A Zn atom (bonded to 4 O; 3.11 Å from the defect) at an O vacancy holding two H (charge +2; as one H on metal and a hydroxyl; the missing O was bonded to 2 In and 2 Zn; nearest metals Zn at 1.7 Å, Zn at 1.9 Å, In at 2.9 Å, In at 3.4 Å and Ga at 3.5 Å) in melt-quenched amorphous InGaZnO4 (quench rate 270 K/ps) was studied in LAK on r2SCAN geometries (remark: such values missed their lab check; a learned potential made the glass; includes a lasting rearrangement of the glass), where its ⁶⁷Zn quadrupole coupling constant (C_Q) equals 32.7 MHz.

Within r2SCAN with semicore states, a Zn atom (bonded to 4 O at 1.91 to 2.02 Å) in amorphous In-Ga-Zn oxide (In:Ga:Zn = 1:1:2) (defect-free, quenched sample 5) (remark: such values missed their lab check; a learned potential made the glass) is found to have a ⁶⁷Zn quadrupole coupling constant (C_Q) of 17.0 MHz.

A Zn atom (neighbours O at 1.88, 2.01 and 2.02 Å; H at 1.63 Å; nearest metal Zn at 2.72 Å; 1.63 Å from the defect) at an O vacancy holding one H (charge -1; as H on metal; the missing O was bonded to 1 Ga and 2 Zn; nearest metals Zn at 1.6 Å, Zn at 1.7 Å, Zn at 2.1 Å, Zn at 2.2 Å and Zn at 3.3 Å) in amorphous InGaZnO_x (In/Ga/Zn molar ratio 1/1/4) was studied in LAK on r2SCAN geometries (remark: such values missed their lab check; a learned potential made the glass; it may ionize in a larger cell; metals trap two of the electrons, and in HSE06 such forms are almost never as stable as charge +1; includes a lasting rearrangement of the glass), where its ⁶⁷Zn quadrupole coupling constant (C_Q) equals 18.2 MHz and its electric-field-gradient (EFG) asymmetry η equals 0.80.

Within LAK on r2SCAN geometries, a Zn atom (bonded to 4 O at 1.89 to 2.01 Å) in amorphous InGaZnO_x (In/Ga/Zn molar ratio 1/3/6) (undefected host, quenched structure no. 4) (remark: such values missed their lab check; a learned potential made the glass) is found to have a ⁶⁷Zn quadrupole coupling constant (C_Q) of -18.9 MHz.

Within LAK on r2SCAN geometries, a Zn atom (bonded to 4 O at 1.95 to 2.02 Å) in amorphous indium zinc oxide with an atomic In:Zn ratio of 1:3 (undefected host, quenched structure no. 3) (remark: such values missed their lab check; a learned potential made the glass) is found to have a ⁶⁷Zn quadrupole coupling constant (C_Q) of -13.6 MHz.

Within HSE06 on r2SCAN geometries, a Zn atom (bonded to 4 O at 1.91 to 2.10 Å) in amorphous InGaZnO_x (In/Ga/Zn molar ratio 1/2/1) (undefected host, quenched structure no. 4) (remark: such values missed their lab check; a learned potential made the glass) is found to have a ⁶⁷Zn quadrupole coupling constant (C_Q) of -27.7 MHz.

A Zn atom (bonded to 4 O; 3.66 Å from the defect) at interstitial H (charge -1; as a hydroxyl; nearest metals Zn at 2.3 Å, Zn at 2.4 Å, Ga at 2.5 Å, Zn at 2.5 Å and Zn at 2.6 Å) in amorphous gallium zinc oxide with an atomic Ga:Zn ratio of 1:5 was studied in LAK on r2SCAN geometries (remark: such values missed their lab check; a learned potential made the glass; it may ionize in a larger cell; metals trap two of the electrons, and in HSE06 such forms are almost never as stable as charge +1; includes a lasting rearrangement of the glass), where its ⁶⁷Zn quadrupole coupling constant (C_Q) equals 29.7 MHz.